DFT results

formula; symmetry; case; functional; remark; result
4H-CSi; -; interstitial molybdenum, 4H polytype, neutral, 1e20 defects/cm³, averaged over directions; r2SCAN + T-matrix and Boltzmann transport; this method missed its lab check; "suppression of the phonon thermal conductivity at room temperature 66 %; thermal resistivity increment ΔW (300 K) 4.6 m K/kW"
polar Pca2_1 ZrO2(001) slab between the Ta faces of two TaN(111) electrodes shorted together; -; 8 cation planes thick, rock-salt TaN strained to fit the film, abrupt single-domain model, polarization counted from cubic fluorite; r2SCAN+rVV10; not checked against measurements; "minimum in-plane principal strain applied to the electrode to match the film (positive for tension) -2.2 %; principal strain ε_max of the electrode constrained to the film lattice (negative if compressive) -1.9 %"
amorphous InGaZnO4 of low density (5.53 g/cm³); -; "O atom (bonded to 3 Ga; to 1 In and 3 Ga without the defect; 2.54 Å from the defect) at an O vacancy (charge +2; the missing O was bonded to 2 Ga and 1 Zn; nearest metals Ga at 1.8 Å, Zn at 2.0 Å, Ga at 2.1 Å, Ga at 3.3 Å and Ga at 3.7 Å)"; LAK on r2SCAN geometries; "such values missed their lab check; a learned potential made the glass; the sign means little, as η is near 1"; ¹⁷O NMR quadrupolar coupling parameter C_Q -4.75 MHz
Sc–O bond cleavage in Sc(OH)F(H2O)-OSc(OH)2(H2O) (a cluster model of Sc2O3) by HCl in aqueous solution; -; 3 further explicit waters, etchant at 1 mol/L, its parts already together, a path on which the metal first binds the new group; ωB97M-V/SMD//B3LYP-D4; "this method missed its lab check; the metal has fewer neighbors than in many solids, so may react far more easily than its film; the metal may hold too few waters; ωB97M-V's barriers on metals are below measured ones; forms with a further bridge, which can be much lower, were left out"; "gas-phase electronic term ΔE‡_gas of the Gibbs energy of activation at 25 °C 66.5 kJ/mol; continuum solvation contribution to the Gibbs energy of activation at 25 °C -1.1 kJ/mol; ΔZPVE term in ΔG‡ (25 °C) -10.1 kJ/mol; ΔH‡_thermal (25 °C, excl. ZPE) -6.0 kJ/mol; entropy term (-TΔS) of the free energy barrier at 25 °C 11.8 kJ/mol"
a-Al2O3 with a surface OH coverage of 7.2 per nm²; -; "Mo(CO)6 adsorbed on a full inhibitor layer of isopropanol (bound by iPrOH + OH* → C3H7O* + H2O; 3.6 per nm²), less one molecule per cell,, 1.11 nm² cell"; optB88-vdW//r2SCAN+rVV10; "not checked against measurements; one patch of a glass that a learned potential made; the slab has a lower form"; adsorption energy of the intact molecule, negative when bound -0.84 eV
InMe3 adsorbed on TiN(111), with a full layer of O in the places of the next N; -; coverage 1.08 per nm², intact; r2SCAN+rVV10; "an idealized termination; at best metastable, as a reacted form is lower in r2SCAN+rVV10"; "shortest In-O bond length between adsorbate and surface 2.59 Å; largest Δd(In-C) on adsorption 0.011 Å"
AlH2Cp adsorbed on Al/Sc-terminated Al3Sc(111); -; -; detailed balance with unit sticking on r2SCAN+rVV10//rev-vdW-DF2; "the same calculation in rev-vdW-DF2 missed its lab check on binding energies; some starts fell apart, so it may be short-lived"; "lg(k_des/s⁻¹) at T = 200 °C -1.8; lg(k_des/s⁻¹) at T = 300 °C 1.5; lg(k_des/s⁻¹) at T = 400 °C 3.9"
rock-salt PSc; -; -; r2SCAN + Boltzmann transport with electron-phonon scattering; this method missed its lab check; "resistivity due to electron-phonon scattering at 295 K 15.8 micro-ohm cm; λ_mfp at 295 K, from ρλ/ρe-ph 31.1 nm"
native copper oxide modeled as Cu2O(100) with 5.6 bridging OH nm⁻²; -; Mo(C6H6)2 adsorbed, 1.43 nm² cell; transition-state theory on r2SCAN+rVV10; "not checked against measurements; a structure isn't fully relaxed"; "Arrhenius activation energy for molecular desorption (250 °C) 0.87 eV; log10 of the pre-exponential factor for molecular desorption in s⁻¹ at 250 °C 16.6; log10 of the molecular desorption rate constant in s⁻¹ at 150 °C 6.2; log10 of the molecular desorption rate constant in s⁻¹ at 250 °C 8.2; log10 of the molecular desorption rate constant in s⁻¹ at 350 °C 9.5; log10 of the molecular desorption rate constant in s⁻¹ at 450 °C 10.5"
hydroxylated hexagonal La2O3(0001), with 10.0 OH per nm²; -; reaction OH* + BuSH → SBu* + H2O (BuSH = butanethiol), 1.20 nm² cell, gas at 10 Pa; transition-state theory on r2SCAN+rVV10; "this method missed its lab check on sticking probabilities; an upper limit; includes a rearrangement of the surface; no saddle was found; the slab has a lower form; the surface has many forms, and lower ones may exist"; "log10(r_net / s⁻¹) per site at 150 °C, competing reactions neglected 4.4; log10(r_net / s⁻¹) per site at 250 °C, competing reactions neglected 4.3; log10(r_net / s⁻¹) per site at 350 °C, competing reactions neglected 4.1; log10(r_net / s⁻¹) per site at 450 °C, competing reactions neglected 4.0"
HF-aided aqueous reaction of water with the SiGe model cluster SiH2(GeH3)-GeH3 that breaks the Si–Ge bond; -; 3 further explicit waters, etchant at 1 mol/L, direct path with no adduct; ωB97M-V/SMD//B3LYP-D4; this method missed its lab check; "ΔE_elec of the reactant complex vs. separated reactants -26.2 kJ/mol; electronic energy of the first transition state relative to the separated reactants (Si-O forms, Si-Ge breaks and H transfer) 74.0 kJ/mol; electronic energy change from the separated reactants to the intermediate in which the bond is broken and the central atom bears a new group 67.7 kJ/mol; TS2 electronic energy (4 × H transfer, vs. free reactants) 78.1 kJ/mol; electronic energy of the product complex relative to the isolated reactants -71.3 kJ/mol"
Ge; -; interstitial nitrogen, in the growth that favours it most, with chemical potentials relative to the elements of -1.03 eV for N; r2SCAN with HSE06 band edges + a hydrogenic model with r2SCAN's band mass; "an unsure finite-size correction; a lower state may be missing; not checked against measurements"; defect formation energy at the valence band maximum (q = 0) 4.07 eV
Ni9Ti2Zr; R-3m; r2SCAN structure; DFT (PBEsol); -; "ρ₀λ product along a (constant mean free path approximation) 59.8 ×10⁻¹⁶ Ω m²; product of bulk resistivity and electron mean free path for current along c, with constant mean free path 29.5 ×10⁻¹⁶ Ω m²; ρλ (constant λ, from direction-averaged σ) 44.5 ×10⁻¹⁶ Ω m²"
amorphous oxide with a metal composition of In:Ga:Zn = 4:2:3; -; "In atom (neighbours O at 2.02, 2.14, 2.19, 2.26 and 2.29 Å; H at 1.94 Å; nearest metal In at 3.07 Å; 1.94 Å from the defect) at an O vacancy holding two H (charge +2; as one H on metal and a hydroxyl; the missing O was bonded to 3 In and 1 Zn; nearest metals In at 2.0 Å, Zn at 2.1 Å, In at 2.3 Å, In at 2.7 Å and Ga at 3.1 Å)"; r2SCAN ΔSCF; "not checked against measurements; a learned potential made the glass; without the cell's charged background, about 0.2 eV higher per unit of positive charge"; In 3d chemical shift in binding energy, referenced to the average of all In sites in the defect-free film -0.15 eV
Si(100)-(2×1) with each dimer carrying NH2 on one atom and H on the other, NH2 always on the same side of the row; -; reaction N-H* + SiH2Cl2 → N-SiH2Cl* + HCl (first ligand exchange), 1.18 nm² cell; r2SCAN+rVV10; -; Si–N distance for the bond formed in the reaction, in the product 1.70 Å
a-SiO2 with a surface OH coverage of 4.1 per nm²; -; "reaction O-H* + Mo(cht)(CO)3 → O-Mo(CO)3(cht·H)* (Mo(cht)(CO)3 = tricarbonyl(cycloheptatriene)molybdenum) at a full inhibitor layer of butylphosphonic acid (bound by BuPO3H2 + OH* → PC4H10O3* + H2O; 3.4 per nm²), 1.45 nm² cell, gas at 10 Pa"; transition-state theory on r2SCAN+rVV10; "not checked against measurements; an unconfirmed saddle; one patch of a glass that a learned potential made; the slab has a lower form; with estimated vibrations"; "base-10 logarithm of the Arrhenius A factor for reaction from the adsorbed precursor state in s⁻¹ at 250 °C 12.6; log10[k(250 °C)/s⁻¹] for the adsorbed precursor state reacting -12.8"
O4SnZn2; P4122; gallium-for-zinc substitution, on the 4a site with 6 O neighbours at a mean 2.13 Å; r2SCAN meta-GGA; -; Q_Bader(Ga), q = +1 1.98 e
gas-phase dissociation BMeBr → BBr + CH3; -; -; B2GP-PLYP-D3(BJ)//ωB97X-D3(BJ); not checked against measurements; 0 K bond dissociation energy 2.91 eV
substitutional W on one Si site 3.1 Å below the Si-terminated PtSi(011) surface; -; axes b < a < c, W relaxes off the site; rev-vdW-DF2; "this method missed its lab check on pure metals; a host atom moved far off its site"; "E_f(W_Si) with respect to solid W and Si 3.12 eV; E_segr from a like site at 5.1 Å depth to this site (negative if exothermic) -0.45 eV"
ZnO (space group P6_3mc) doped with 8.8×10²⁰ cm⁻³ of Nb replacing 2.08% of the Zn atoms; -; periodic array of neutral dopants, at the undoped r2SCAN lattice, site symmetry m, no spin-orbit coupling; TASK on r2SCAN geometries; "the same calculation in HSE06 missed its lab check; another form is close in energy, and other methods may prefer it; dopant states pin the Fermi level, so the carrier count is an estimate"; "band-filling shift of the absorption edge for as many electrons in the rigid bands of the dopant-free host 1.429 eV; m*e,opt of the undoped host in the RBA at matched carrier density 0.482 m₀; unscreened Drude plasma frequency of the pure host with equivalent rigid-band electron doping 2.03 eV"
Pd_5 cluster on Ru(0001) with a 1/4 ML (2×2) O overlayer in hcp hollow sites; -; lowest form found, unreacted with the surface; RPBE; "the same calculation in r2SCAN+rVV10 missed its lab check; a larger cell may hold a lower, longer shape; rests on an intact structure that is metastable against reacting with the surface"; "Eb/n relative to isolated adatoms (positive = attractive) 0.08 eV; E_(N−1) + E1 − EN (adsorbed clusters and isolated adatom) 0.19 eV; Eb = (E_slab + n E_atom − E_cluster/slab)/n 2.71 eV; E_3 + E_2 − EN (adsorbed clusters, N the total number of atoms) 0.35 eV"
Mo substituting for Ni in amorphous Ni55W45; -; mean over sites; PBEsol on r2SCAN geometries; "not checked against measurements; a learned potential made the glass"; site-substitution energy against elemental bulk Mo and Ni 0.61 eV
dissociation of adsorbed NO into adsorbed N and O on Si-terminated CoSi2(111); -; -; r2SCAN+rVV10//rev-vdW-DF2; "not checked against measurements; the surface itself rearranges"; ΔE_rxn (species adsorbed separately) -1.63 eV
gaseous HfCl(OH)3; -; -; PBE0-D3(BJ); -; "Hf-Cl bond length (central atom to ligand) 2.361 Å; Hf-O bond length (central atom to ligand) 1.908 Å; IAO net atomic charge on the central hafnium atom 1.57 e; net Bader charge on the Hf center 2.66 e"